First-principles data

When a full inhibitor layer of ethanol (bound by EtOH + OH* → C2H5O* + H2O) on amorphous TiO2 with 4.1 OH/nm² (supercell area 1.46 nm², surface density 4.1 molecules per nm²) is calculated with r2SCAN+rVV10 (remark: one patch of a glass that a learned potential made; sensitive to the site), the mean surface-adsorbate O-Ti bond length is 1.95 Å, the mean Bader charge summed over the atoms of a molecule's largest adsorbed fragment is -0.55 e and the change in the surface-normal dipole moment per cell compared with the uninhibited surface, positive if its positive end is on the vacuum side is 1.03 e Å.

We ran r2SCAN+rVV10 on a full inhibitor layer of butyltrihydroxysilane (bound by Si(nBu)(OH)3 → SiC4H11O3* + ½ H2) on clean TiN(100) (supercell area 1.78 nm², surface density 5.6 molecules per nm²) (remark: its electronic state is in doubt) and found that its mean surface-adsorbate O-Ti bond length is 2.04 Å, its mean Bader charge summed over the atoms of a molecule's largest adsorbed fragment is -0.67 e and its change in the surface-normal dipole moment per cell compared with the uninhibited surface, positive if its positive end is on the vacuum side is -0.94 e Å.